DFT results

Task: estimate the HSE06-D3(BJ)//r2SCAN+rVV10 result for the reaction HfCl4 → HfCl4* (between the inhibitors) at a full inhibitor layer of pinacolborane (bound by HBpin + H* → BC6H12O2* + H2; 3.3 per nm²), less one molecule per cell, on amorphous HfO$_{2}$ with 6.7×10¹⁴ OH/cm² (surface cell area 1.19 nm²) (remark: not checked against measurements; one patch of a glass that a learned potential made).
Answer: reaction energy (from the separated reactants to the adsorbed products) -2.11 eV